Calculated properties

Within PBEsol, orthorhombic SnGe₅Si₂ (Cmm2) (+3% biaxial strain in the (001) plane) is found to have a volume of 24.2 A^3/atom.
Within MACE-MPA-0 (machine-learned potential), full-Heusler MnCo₂Al (-0.8% biaxial strain in the (001) plane) is found to have a min. optical phonon freq. at Γ (imag. as negative) of 221.0 cm-1.
Within HSE06, orthorhombic In₅GaP₄Sb₂ (C222) (+1% uniaxial strain along [010]) (remark: without LO-TO splitting) is found to have a highest optical phonon frequency at Γ of 331 cm-1.
Within PBEsol, trigonal Sn₄Ge₇Si (P3m1) (remark: without LO-TO splitting) is found to have a highest optical phonon frequency at Γ of 351 cm-1.
orthorhombic barium cadmium telluride BaCd₃Te₄ (Cmmm) was studied in PBEsol, where its volume equals 30.6 A^3/atom.
tetragonal BaMgAsCl (P4/nmm) was studied in HSE06, where its theoretical minimum direct energy gap equals 2.288 eV, its directionally averaged hole effective mass (harmonic mean) equals 1.022 m_0, its Voigt–Reuss–Hill shear modulus equals 20.07 GPa, its Young's modulus (Voigt–Reuss–Hill average) equals 50.87 GPa, its C11 equals 72.90 GPa and its C12 equals 19.66 GPa.
Within r²SCAN, rhombohedral Lu-Pt-Al compound Lu₂PtAl₃ (R3̄m) (on the lattice of La2PtAl3) is found to have a mean density of states in a window of roughly ±0.2 eV centred on E_F of 0.560 states/eV per atom, a direction-averaged Drude plasma frequency of 4.701 eV, a Drude plasma frequency for light polarized in the basal plane of 4.614 eV, a Drude ħω_p (c-axis component) of 4.870 eV, a direction-averaged ρλ of 13.23 10⁻¹⁶ Ω m² and a product of resistivity and electron mean free path in the ab plane of 13.96 10⁻¹⁶ Ω m².
Within PBEsol, monoclinic silver silicide Ag₆Si (C2/m) is found to have a bulk modulus B_0 of 117 GPa.
Within PBEsol, LaYCu2 (Amm2) (on the lattice of LaYPd2) is found to have an electron-phonon interaction constant lambda of 0.559 and an electron mean free path λ (300 K) of 3.105 nm.
Within r²SCAN, cubic Li-Nb-Ir-Ga compound LiNbIrGa (F4̄3m) is found to have a volume of 14.4 A^3/atom.
Within HSE06, hexagonal lanthanum nickel germanide La₂Ni₃Ge (P6̄m2) (-1% biaxial strain in the (0001) plane) is found to have a theoretical VBM–CBM gap of 0.00 eV.
Within r²SCAN, MoIr (P4/mmm) (remark: without LO-TO splitting) is found to have a highest optical phonon frequency at Γ of 164 cm-1.
Within mBEEF, rhombohedral calcium lanthanum zirconium oxide CaLa₂ZrO₆ (R3) (remark: doubtful) is found to have a directionally averaged hole effective mass (harmonic mean) of 2.368 m_0.
Within HSE12+SOC, B19 WIr (-2.25% biaxial strain in the (010) plane) is found to have a theoretical VBM–CBM gap of 0.00 eV.
Within PET-OMAD-S (machine-learned potential), orthorhombic Hf₂Mo₂C₃N (Pmmm) is found to have a min. optical phonon freq. at Γ (imag. as negative) of 100.2 cm-1.
LaOsGe3 (I4mm) was studied in PBEsol, where its (ρλ)_c equals 13.11 10⁻¹⁶ Ω m².